Calculated properties

HSEsol run on CaAgZnSi2 (space group I-4m2), +3% biaxial strain in the (001) plane (remark: doubtful) finished: strain energy = 15.41 meV per atom
PET-OMAD-S (machine-learned potential) run on Nb2VRh (space group P4/mmm), +3% biaxial strain in the (001) plane finished: strain energy = 25.14 meV per atom, half-trace of the in-plane stress tensor (compression negative) = 8.367 GPa
GGA-PBEsol run on Cu2CdSiS2Te2 (space group C2), +2% uniaxial strain along [001], other dimensions held finished: strain energy = 2.544 meV per atom, tension-positive uniaxial stress = 1.782 GPa
GFN1-xTB (tight binding) run on rutile TiO₂ (space group P4₂/mnm), shear strain of +3.6% between the [110] and [001] directions finished: strain energy = 3.850 meV per atom, shearing stress = 3.704 GPa
BLYP run on double perovskite Ba₂ZnWO₆, +1.2% (110) biaxial strain finished: strain energy = 2.723 meV per atom, half-trace of the in-plane stress tensor (compression negative) = 2.509 GPa
MEAM (force field) run on L10 VPt, +1% axial strain in the [001] direction finished: strain energy = 2.156 meV per atom, tension-positive uniaxial stress = 4.581 GPa
r2SCAN meta-GGA run on Ca₃GaO (space group Pm3̄m), +0.8% (001) biaxial strain (remark: doubtful: the k-mesh, or the interpolation on it, may be too coarse) finished: strain energy = 0.813 meV per atom, half-trace of the in-plane stress tensor (compression negative) = 0.731 GPa
r2SCAN+SOC run on InAl2NAs2 (space group Imm2), -2.25% biaxial strain in the (100) plane, other dimensions held finished: strain energy = 14.59 meV per atom, half-trace of the in-plane stress tensor (compression negative) = -5.513 GPa
r2SCAN-L run on 3R-AgInO₂, -1.6% (112̄0) biaxial strain finished: strain energy = 6.883 meV per atom, half-trace of the in-plane stress tensor (compression negative) = -4.128 GPa
SCAN+rVV10 run on SiSSe (space group Ima2), +2% biaxial strain in the (010) plane, other dimensions held (remark: doubtful: it relaxed to a cell whose proportions differ from the given one's by over 8%) finished: strain energy = 3.615 meV per atom, half-trace of the in-plane stress tensor (compression negative) = 1.193 GPa
HSE06 hybrid DFT run on CaSn2 (space group P-3m1), +3% uniaxial strain along [11-20] finished: strain energy = 3.282 meV per atom, tension-positive uniaxial stress = 1.145 GPa
DFT-LDA run on zincblende MgTe, +2.4% (001) biaxial strain finished: strain energy = 3.693 meV per atom, half-trace of the in-plane stress tensor (compression negative) = 0.758 GPa
rVV10 run on WMo3Se8 (space group P-6m2), -1.5% uniaxial strain along [11-20] finished: strain energy = 2.401 meV per atom, tension-positive uniaxial stress = -2.445 GPa
GGA-PBEsol run on Ba₄SeS₂Te (space group Pmmm), +1% axial strain in the [001] direction finished: strain energy = 0.524 meV per atom, tension-positive uniaxial stress = 0.478 GPa
PET-MAD-S 1.6 (machine-learned potential) run on PbSi3Ge4 (space group R3m), -0.75% biaxial strain in the (0001) plane finished: strain energy = 1.142 meV per atom, half-trace of the in-plane stress tensor (compression negative) = -1.035 GPa
GGA-PBEsol run on monoclinic Ga₂S₃ (space group Cc), +2.4% (001) biaxial strain finished: strain energy = 4.646 meV per atom, half-trace of the in-plane stress tensor (compression negative) = 1.339 GPa
PET-OMAD-S (machine-learned potential) run on Mg₆GeO₈ (space group Fm3̄m), -3% (001) biaxial strain finished: strain energy = 17.69 meV per atom, half-trace of the in-plane stress tensor (compression negative) = -10.16 GPa
GGA-PBEsol run on zincblende ZnTe, -2.4% axial strain in the [110] direction finished: strain energy = 3.866 meV per atom, tension-positive uniaxial stress = -1.660 GPa
MACE-MPA-0 (machine-learned potential) run on CsRbK₂Cd₄As₄ (space group C2/m), [001] axis strained by +2.4%, remaining dimensions unchanged finished: strain energy = 3.961 meV per atom, tension-positive uniaxial stress = 1.559 GPa
PET-OMAD-S (machine-learned potential) run on SrLaAu₂P₂ (space group P3̄m1), -3.6% axial strain in the [112̄0] direction finished: strain energy = 11.71 meV per atom, tension-positive uniaxial stress = -4.623 GPa
PBEsol+U run on CuAgB₂S₄ (space group I4̄), +2.4% biaxial (100) strain at constant perpendicular cell length finished: strain energy = 12.00 meV per atom, half-trace of the in-plane stress tensor (compression negative) = 5.280 GPa
PET-MAD-S 1.6 (machine-learned potential) run on Co₃Si (space group P6₃/mmc), -1.2% axial strain in the [0001] direction finished: strain energy = 1.838 meV per atom, tension-positive uniaxial stress = -4.795 GPa
rVV10 run on alpha-SnSe (space group Pnma), -0.8% uniaxial strain along [100] finished: strain energy = 0.264 meV per atom, tension-positive uniaxial stress = -0.364 GPa
r2SCAN meta-GGA run on AgCuSc₂Se₄ (space group I4̄2m), [001] axis strained by +1.5%, remaining dimensions unchanged finished: strain energy = 1.104 meV per atom, tension-positive uniaxial stress = 0.909 GPa